When δ′-Ti2N (space group I41/amd) (at 7.5 GPa) is calculated with PBEsol, the density of states within about 0.2 eV of the Fermi level is 0.420 states/eV per atom. When a sheet of AuCl (+1% biaxial strain in its plane) is calculated with PBE+D3, the mean electron mass is 2.57 m_e.